DFT results

- Ruddlesden–Popper (RP) compound Sr2TiO4, monodomain I4/mmm phase under (001) epitaxial strain of -1%, referred to ideal Ruddlesden-Popper axes a ≤ b, fixed-strain response at 0 K: r2SCAN+rVV10 with PBEsol's Born charges and ε∞ (remark: this method missed its lab check) through-thickness large-signal dielectric constant κ for a ±1 MV/cm field swing 20.1, out-of-plane induced polarization at 1 MV/cm 1.69 μC/cm², electrostatic energy density stored at 1 MV/cm along the film normal 0.85 J/cm³
- (111) SrTiO3/CaTiO3 perovskite SL, 1 and 1 cation planes in turn, stress-free, space group Pmn21, pseudocubic axes a ≤ b ≤ c, single domain at 0 K and fixed strain: DFT (LDA) (remark: the same calculation in r2SCAN+rVV10 missed its lab check; the cell is polar, so this may be a frozen ferroelectric's response; omits the quantum motion that keeps real SrTiO3 non-polar) εr (E ⊥ layers, between ±1 MV/cm) 151, polarization induced by 1 MV/cm (normal to the layers, in the stiffer sense) 10.84 μC/cm², energy density stored at 1 MV/cm (normal to the layers, in the stiffer sense) 4.87 J/cm³, polarization induced by 1 MV/cm (normal to the layers, in the softer sense) 15.77 μC/cm², energy density stored at 1 MV/cm (normal to the layers, in the softer sense) 8.05 J/cm³
- (110) SrTiO3/CaZrO3 perovskite SL, 1 and 1 cation planes in turn, stress-free, space group Ccc2, pseudocubic axes a ≤ b, single domain at 0 K and fixed strain: r2SCAN+rVV10 with PBEsol's Born charges and ε∞ (remark: this method missed its lab check; the cell is polar, so this may be a frozen ferroelectric's response; omits the quantum motion that keeps real SrTiO3 non-polar) εr (E ⊥ layers, between ±1 MV/cm) 48.4, electric-field-induced polarisation along the stacking direction at 1 MV/cm 4.19 μC/cm², energy storage density at 1 MV/cm perpendicular to the layers 2.09 J/cm³
- TiO2 in the rutile structure with Al on 1 of the Ti sites and F on 1 of the O sites in 16 formula units, Cm symmetry, lowest in energy of the configurations tested, zero-stress cell, axes as in ideal rutile (a ≤ b), single domain at constant strain and 0 K: DFT (LDA) (remark: the same calculation in r2SCAN+rVV10 missed its lab check; the cell is polar, so this may be a frozen ferroelectric's response; undoped rutile TiO2 comes out much too soft) relative permittivity εr in the c direction from the D–E chord between ±1 MV/cm 197, dielectric polarization induced by a c-axis bias of 1 MV/cm of the stiffer polarity 16.73 μC/cm², Wst at 1 MV/cm (along c, stiffer sense) 7.58 J/cm³, induced polarization at 1 MV/cm in the softer direction along the c axis 17.98 μC/cm², volumetric energy density stored on charging to 1 MV/cm along c with the softer bias polarity 8.15 J/cm³
- perovskite SrTiO3, (110) film clamped to the lattice of CaRuO3, space group Imma, pseudocubic axes a ≤ b, single domain at 0 K and fixed strain: DFT (LDA) (remark: the same calculation in r2SCAN+rVV10 missed its lab check; functionals disagree on whether it's polar; omits the quantum motion that keeps real SrTiO3 non-polar) through-thickness large-signal dielectric constant κ for a ±1 MV/cm field swing 201, out-of-plane induced polarization at 1 MV/cm 17.71 μC/cm², electrostatic energy density stored at 1 MV/cm along the film normal 6.55 J/cm³
- Be-substituted rocksalt MgO (1 Be_Mg per 16-f.u. cell), (001) film at -1% biaxial strain, space group Cm, pseudocubic axes a ≤ b, single domain at 0 K and fixed strain: DFT (LDA) (remark: not checked against measurements; r2SCAN+rVV10 misses the rise in permittivity seen in real (Be,Mg)O films) through-thickness large-signal dielectric constant κ for a ±1 MV/cm field swing 10.8, field-induced polarization perpendicular to the film at 1 MV/cm, for the stiffer field polarity 0.87 μC/cm², stored energy density at an out-of-plane field of 1 MV/cm in the stiffer direction 0.43 J/cm³
- coherent rutile TiO2/GeO2 multilayer with periodic (100) stacking, alternating 3 and 1 cation planes, relaxed to zero stress, space group P2/m, ideal rutile axes, single-domain response at constant strain and 0 K: r2SCAN+rVV10 with PBEsol's Born charges and ε∞ (remark: this method missed its lab check; undoped rutile TiO2 comes out much too soft) εr (E ⊥ layers, between ±1 MV/cm) 49.9, electric-field-induced polarisation along the stacking direction at 1 MV/cm 4.33 μC/cm², energy storage density at 1 MV/cm perpendicular to the layers 2.15 J/cm³
- perovskite-type KTaO3, (001) film at +1% biaxial strain, space group Amm2, pseudocubic axes a ≤ b, single domain at 0 K and fixed strain: DFT (PBEsol) (remark: the same calculation in r2SCAN+rVV10 missed its lab check; the cell is polar, so this may be a frozen ferroelectric's response; the soft mode is very sensitive to the pseudopotentials) through-thickness large-signal dielectric constant κ for a ±1 MV/cm field swing 86.5, out-of-plane induced polarization at 1 MV/cm 7.57 μC/cm², electrostatic energy density stored at 1 MV/cm along the film normal 3.63 J/cm³
- rutile TiO2 with 1 Sn for Ti in 8 formula units, (101) film clamped to the lattice of SnO2, space group P1, the ideal rutile cell's axes, single domain at 0 K and fixed strain: r2SCAN+rVV10 with PBEsol's Born charges and ε∞ (remark: this method missed its lab check; for one orientation of the dopants; the cell is polar, so this may be a frozen ferroelectric's response; undoped rutile TiO2 comes out much too soft) through-thickness large-signal dielectric constant κ for a ±1 MV/cm field swing 114, field-induced polarization perpendicular to the film at 1 MV/cm, for the stiffer field polarity 9.99 μC/cm², stored energy density at an out-of-plane field of 1 MV/cm in the stiffer direction 4.90 J/cm³
- CaO in the B1 (NaCl) phase, stress-free, space group Fm-3m, pseudocubic axes a ≤ b ≤ c, single domain at 0 K and fixed strain: DFT (PBEsol) (remark: not checked against measurements) relative permittivity εr in the c direction from the D–E chord between ±1 MV/cm 15.7, induced polarization along c at 1 MV/cm 1.30 μC/cm², stored energy density U under an electric field of 1 MV/cm along c 0.65 J/cm³
- perovskite-type SrTiO3, (001) film at -0.5% biaxial strain, space group Cm, pseudocubic axes a ≤ b, single domain at 0 K and fixed strain: DFT (PBEsol) (remark: the same calculation in r2SCAN+rVV10 missed its lab check; functionals disagree on whether it's polar; seems to include a switch that may be irreversible; the cell is polar, so this may be a frozen ferroelectric's response; its symmetry isn't settled; omits the quantum motion that keeps real SrTiO3 non-polar) through-thickness large-signal dielectric constant κ for a ±1 MV/cm field swing 270, field-induced polarization perpendicular to the film at 1 MV/cm, for the stiffer field polarity 9.50 μC/cm², stored energy density at an out-of-plane field of 1 MV/cm in the stiffer direction 4.37 J/cm³
- (001) SrTiO3/CaHfO3 perovskite SL, 1 and 1 cation planes in turn, stress-free, space group Pc, pseudocubic axes a ≤ b, single domain at 0 K and fixed strain: DFT (LDA) (remark: the same calculation in r2SCAN+rVV10 missed its lab check; the cell is polar, so this may be a frozen ferroelectric's response; omits the quantum motion that keeps real SrTiO3 non-polar) εr (E ⊥ layers, between ±1 MV/cm) 63.8, polarization induced by 1 MV/cm (normal to the layers, in the stiffer sense) 5.15 μC/cm², energy density stored at 1 MV/cm (normal to the layers, in the stiffer sense) 2.52 J/cm³, polarization induced by 1 MV/cm (normal to the layers, in the softer sense) 5.97 μC/cm², energy density stored at 1 MV/cm (normal to the layers, in the softer sense) 3.07 J/cm³
- Ca-substituted perovskite SrTiO3 (4 Ca on Sr sites per 8 formula units), one quasi-random cell, (001) film at +2% biaxial strain, space group Pm, pseudocubic axes a ≤ b, single domain at 0 K and fixed strain: DFT (LDA) (remark: the same calculation in r2SCAN+rVV10 missed its lab check; the perovskite cell's tilts and polarity may come from its cation order; for one orientation of the dopants; the cell is polar, so this may be a frozen ferroelectric's response; omits the quantum motion that keeps real SrTiO3 non-polar) through-thickness large-signal dielectric constant κ for a ±1 MV/cm field swing 61.0, out-of-plane induced polarization at 1 MV/cm 5.31 μC/cm², electrostatic energy density stored at 1 MV/cm along the film normal 2.65 J/cm³
- perovskite-type SrTiO3, coherent epitaxial (001) film on SrRuO3, P1 symmetry, pseudocubic a ≤ b, single-domain state at 0 K and constant strain: DFT (LDA) (remark: the same calculation in r2SCAN+rVV10 missed its lab check; functionals disagree on how polar it is; the cell is polar, so this may be a frozen ferroelectric's response; its symmetry isn't settled; omits the quantum motion that keeps real SrTiO3 non-polar) through-thickness large-signal dielectric constant κ for a ±1 MV/cm field swing 196, field-induced polarization perpendicular to the film at 1 MV/cm, for the stiffer field polarity 16.19 μC/cm², stored energy density at an out-of-plane field of 1 MV/cm in the stiffer direction 5.86 J/cm³
- anatase-phase TiO2 with 1 Ti replaced by Y and 1 O replaced by Cl in a cell of 8 formula units, lowest-energy config. found, stress = 0, SG P1, ideal anatase axes, a ≤ b, single domain, const. strain, T = 0 K: DFT (LDA) (remark: the same calculation in r2SCAN+rVV10 missed its lab check; functionals give different space groups; the cell is polar, so this may be a frozen ferroelectric's response) b-axis relative permittivity between −1 and +1 MV/cm 56.3, b-axis induced polarization at E = 1 MV/cm (stiffer bias polarity) 4.36 μC/cm², Wst (1 MV/cm, E ∥ b, stiffer sense) 2.01 J/cm³, induced polarisation along the b axis at 1 MV/cm (softer polarity) 5.42 μC/cm², dielectric energy density at 1 MV/cm applied in the more easily polarised sense of the b axis 2.62 J/cm³
- Ruddlesden-Popper Sr3Ti2O7 with 2 La for Sr and 2 Al for Ti in 2 formula units, lowest arrangement found, stress-free, space group Cmcm, the ideal Ruddlesden-Popper cell's axes a ≤ b, single domain at 0 K and fixed strain: DFT (LDA) (remark: the same calculation in r2SCAN+rVV10 missed its lab check) b-axis relative permittivity between −1 and +1 MV/cm 31.8, induced polarisation along the b axis at 1 MV/cm 2.72 μC/cm², dielectric energy density at an applied field of 1 MV/cm in the b direction 1.37 J/cm³
- anatase-type TiO2 with Ti-site co-doping by 2 Sc and 2 Sb per 8 formula units, lowest-energy config. found, stress = 0, SG P2221, ideal anatase axes, a ≤ b, single domain, const. strain, T = 0 K: r2SCAN+rVV10 with PBEsol's Born charges and ε∞ (remark: this method missed its lab check) b-axis relative permittivity between −1 and +1 MV/cm 19.8, induced polarisation along the b axis at 1 MV/cm 1.66 μC/cm², dielectric energy density at an applied field of 1 MV/cm in the b direction 0.83 J/cm³
- Sn-doped rutile TiO2 (4 Sn replacing Ti in 8 formula units), one quasirandom supercell at zero stress, space group Cm, ideal rutile setting a ≤ b, single-domain response at constant strain and 0 K: DFT (PBEsol) (remark: the same calculation in r2SCAN+rVV10 missed its lab check; the cell is polar, so this may be a frozen ferroelectric's response; undoped rutile TiO2 comes out much too soft) relative permittivity εr in the c direction from the D–E chord between ±1 MV/cm 45.2, dielectric polarization induced by a c-axis bias of 1 MV/cm of the stiffer polarity 3.90 μC/cm², Wst at 1 MV/cm (along c, stiffer sense) 1.93 J/cm³, induced polarization at 1 MV/cm in the softer direction along the c axis 3.93 μC/cm², volumetric energy density stored on charging to 1 MV/cm along c with the softer bias polarity 1.96 J/cm³
- TiO2 in the rutile structure with La on 2 of the Ti sites and 1 O site left vacant in 8 formula units, minimum-energy configuration among those tried, relaxed to σ = 0, SG P1, ideal rutile axes a ≤ b, one domain, 0 K, constant strain: DFT (PBEsol) (remark: the same calculation in r2SCAN+rVV10 missed its lab check; the rutile cell is probably only metastable; the rutile cell is partly reconstructed; undoped rutile TiO2 comes out much too soft) relative permittivity εr in the c direction from the D–E chord between ±1 MV/cm 33.5, dielectric polarization induced by a c-axis bias of 1 MV/cm of the stiffer polarity 2.80 μC/cm², Wst at 1 MV/cm (along c, stiffer sense) 1.38 J/cm³, induced polarization at 1 MV/cm in the softer direction along the c axis 2.96 μC/cm², volumetric energy density stored on charging to 1 MV/cm along c with the softer bias polarity 1.49 J/cm³
- Mg-doped anatase TiO2 with 2 Mg substituting for Ti and 2 oxygen vacancies per 8 formula units, lowest-energy config. found, stress = 0, SG P21, ideal anatase axes, a ≤ b, single domain, const. strain, T = 0 K: DFT (PBEsol) (remark: the same calculation in r2SCAN+rVV10 missed its lab check; the anatase cell is probably only metastable; the anatase cell is partly reconstructed) relative permittivity εr in the c direction from the D–E chord between ±1 MV/cm 23.3, dielectric polarization induced by a c-axis bias of 1 MV/cm of the stiffer polarity 1.97 μC/cm², Wst at 1 MV/cm (along c, stiffer sense) 0.98 J/cm³, induced polarization at 1 MV/cm in the softer direction along the c axis 1.98 μC/cm², volumetric energy density stored on charging to 1 MV/cm along c with the softer bias polarity 0.98 J/cm³
- perovskite CaTiO3, (001) film clamped to the lattice of SrVO3, space group P21/m, pseudocubic axes a ≤ b, single domain at 0 K and fixed strain: r2SCAN+rVV10 with PBEsol's Born charges and ε∞ (remark: this method missed its lab check; r2SCAN+rVV10 overestimates undoped CaTiO3's permittivity) through-thickness large-signal dielectric constant κ for a ±1 MV/cm field swing 178, out-of-plane induced polarization at 1 MV/cm 15.71 μC/cm², electrostatic energy density stored at 1 MV/cm along the film normal 5.76 J/cm³
- perovskite-type KNbO3, R3m, relaxed at zero stress, pseudocubic axes a ≤ b ≤ c, monodomain, mechanically clamped response at 0 K: DFT (PBEsol) (remark: the same calculation in r2SCAN+rVV10 missed its lab check; the cell is polar, so this may be a frozen ferroelectric's response; one mode may be slightly unstable) relative permittivity εr in the c direction from the D–E chord between ±1 MV/cm 49.9, dielectric polarization induced by a c-axis bias of 1 MV/cm of the stiffer polarity 3.45 μC/cm², Wst at 1 MV/cm (along c, stiffer sense) 1.65 J/cm³, induced polarization at 1 MV/cm in the softer direction along the c axis 5.21 μC/cm², volumetric energy density stored on charging to 1 MV/cm along c with the softer bias polarity 2.87 J/cm³
- MgO in the B1 (NaCl) phase, (001) film at 0% biaxial strain, space group Fm-3m, pseudocubic axes a ≤ b, single domain at 0 K and fixed strain: r2SCAN+rVV10 with PBEsol's Born charges and ε∞ (remark: not checked against measurements; r2SCAN+rVV10 misses the rise in permittivity seen in real (Be,Mg)O films) through-thickness large-signal dielectric constant κ for a ±1 MV/cm field swing 9.41, out-of-plane induced polarization at 1 MV/cm 0.74 μC/cm², electrostatic energy density stored at 1 MV/cm along the film normal 0.37 J/cm³
- 8-formula-unit SrHfO3 perovskite supercell with 1 Nb substituted for Hf and 1 N for O, lowest-energy configuration found, zero stress, space group P1, pseudocubic axes a ≤ b ≤ c, single-domain response at 0 K and constant strain: r2SCAN+rVV10 with PBEsol's Born charges and ε∞ (remark: not checked against measurements; the cell is polar, so this may be a frozen ferroelectric's response) effective dielectric constant along the a axis over a ±1 MV/cm field range 32.1, ΔPa at E = 1 MV/cm 2.75 μC/cm², energy-storage density W at E = 1 MV/cm (E ∥ a) 1.37 J/cm³
- TiO2 in the rutile structure with La on 2 of the Ti sites and 1 O site left vacant in 8 formula units, single-domain (110) thin film coherent with SnO2, at 0 K and constant strain, energetically preferred among sampled configurations, P1 structure, axes a ≤ b of the rutile parent cell: r2SCAN+rVV10 with PBEsol's Born charges and ε∞ (remark: this method missed its lab check; the rutile cell is probably only metastable; the rutile cell is partly reconstructed; functionals disagree on how polar it is; for one orientation of the dopants; undoped rutile TiO2 comes out much too soft) through-thickness large-signal dielectric constant κ for a ±1 MV/cm field swing 16.0, field-induced polarization perpendicular to the film at 1 MV/cm, for the stiffer field polarity 1.33 μC/cm², stored energy density at an out-of-plane field of 1 MV/cm in the stiffer direction 0.66 J/cm³
- rutile TiO2 with 2 Ti replaced by In and 2 by Sb in a supercell of 8 formula units, lowest arrangement found, stress-free, space group Cmmm, the ideal rutile cell's axes a ≤ b, single domain at 0 K and fixed strain: DFT (LDA) (remark: the same calculation in r2SCAN+rVV10 missed its lab check; functionals disagree on whether it's polar; undoped rutile TiO2 comes out much too soft) relative permittivity εr in the c direction from the D–E chord between ±1 MV/cm 193, induced polarization along c at 1 MV/cm 17.01 μC/cm², stored energy density U under an electric field of 1 MV/cm along c 4.81 J/cm³
- rutile phase of TiO2, (101) film strained 50% of the way to the lattice of IrO2, space group P21/c, the ideal rutile cell's axes, single domain at 0 K and fixed strain: r2SCAN+rVV10 with PBEsol's Born charges and ε∞ (remark: this method missed its lab check; undoped rutile TiO2 comes out much too soft) through-thickness large-signal dielectric constant κ for a ±1 MV/cm field swing 263, out-of-plane induced polarization at 1 MV/cm 23.23 μC/cm², electrostatic energy density stored at 1 MV/cm along the film normal 10.11 J/cm³
- (110) SrTiO3/BaTiO3 perovskite SL, 2 and 2 cation planes in turn, stress-free, space group Pc, pseudocubic axes a ≤ b, single domain at 0 K and fixed strain: DFT (PBEsol) (remark: the same calculation in r2SCAN+rVV10 missed its lab check; seems to include a switch that may be irreversible; the cell is polar, so this may be a frozen ferroelectric's response; omits the quantum motion that keeps real SrTiO3 non-polar) εr (E ⊥ layers, between ±1 MV/cm) 361, electric-field-induced polarisation along the stacking direction at 1 MV/cm 31.83 μC/cm², energy storage density at 1 MV/cm perpendicular to the layers 5.82 J/cm³
- rutile TiO2 with 1 Ti replaced by Al and 1 by Ta in a supercell of 8 formula units, fully strained single-domain (101) epilayer on RuO2, lowest-energy configuration sampled, SG P1, axes as in ideal rutile, at 0 K and constant strain: DFT (PBEsol) (remark: the same calculation in r2SCAN+rVV10 missed its lab check; for one orientation of the dopants; undoped rutile TiO2 comes out much too soft) through-thickness large-signal dielectric constant κ for a ±1 MV/cm field swing 124, field-induced polarization perpendicular to the film at 1 MV/cm, for the stiffer field polarity 10.00 μC/cm², stored energy density at an out-of-plane field of 1 MV/cm in the stiffer direction 4.75 J/cm³
- perovskite-type SrTiO3, (001) film clamped to the lattice of SrNbO3, space group Ima2, pseudocubic axes a ≤ b, single domain at 0 K and fixed strain: DFT (LDA) (remark: the same calculation in r2SCAN+rVV10 missed its lab check; the cell is polar, so this may be a frozen ferroelectric's response; omits the quantum motion that keeps real SrTiO3 non-polar) through-thickness large-signal dielectric constant κ for a ±1 MV/cm field swing 57.6, out-of-plane induced polarization at 1 MV/cm 5.02 μC/cm², electrostatic energy density stored at 1 MV/cm along the film normal 2.48 J/cm³
- rutile phase of TiO2, (110) film clamped to the lattice of WO2, space group Imma, the ideal rutile cell's axes a ≤ b, single domain at 0 K and fixed strain: DFT (LDA) (remark: the same calculation in r2SCAN+rVV10 missed its lab check; undoped rutile TiO2 comes out much too soft) through-thickness large-signal dielectric constant κ for a ±1 MV/cm field swing 57.5, out-of-plane induced polarization at 1 MV/cm 5.00 μC/cm², electrostatic energy density stored at 1 MV/cm along the film normal 2.48 J/cm³
- rutile (TiO2)_8 cell with Be occupying 1 of the Ti sites and 1 of the interstitial sites, minimum-energy configuration among those tried, relaxed to σ = 0, SG P1, ideal rutile axes a ≤ b, one domain, 0 K, constant strain: DFT (LDA) (remark: the same calculation in r2SCAN+rVV10 missed its lab check; the rutile cell is partly reconstructed; the cell is polar, so this may be a frozen ferroelectric's response; undoped rutile TiO2 comes out much too soft) b-axis relative permittivity between −1 and +1 MV/cm 231, b-axis induced polarization at E = 1 MV/cm (stiffer bias polarity) 16.01 μC/cm², Wst (1 MV/cm, E ∥ b, stiffer sense) 6.50 J/cm³, induced polarisation along the b axis at 1 MV/cm (softer polarity) 24.64 μC/cm², dielectric energy density at 1 MV/cm applied in the more easily polarised sense of the b axis 6.48 J/cm³